Calculations on Ti on Si's site in α-Si3N4 (P31c) (site 6c at 0.08 0.51 0, in the growth that favours it most) with r²SCAN with HSE06 band edges yield an energy of defect formation with the Fermi level at the gap centre of 1.32 eV.

With r²SCAN with HSE06 band edges, we obtain for arsenic replacing selenium in Zr$_2$N$_2$Se (P6$_3$/mmc) a donor level (0/+) above E$_v$ of 0.03 eV, a donor level (0/+) below E$_c$ of 1.13 eV, an acceptor level (-/0) above E$_v$ of 0.43 eV and an acceptor level (-/0) below E$_c$ of 0.73 eV.